1. HfTiCu [P4/nmm], (110) surface, 8.6 Å film: LDA mean density of states in a window of roughly ±0.2 eV centred on EF 1.282 states/eV per atom
2. Al2Ir2NiZnZr3 (010) [Amm2], film 12.2 angstroms in thickness: HSE06 mean density of states in a window of roughly ±0.2 eV centred on EF 0.525 states/eV per atom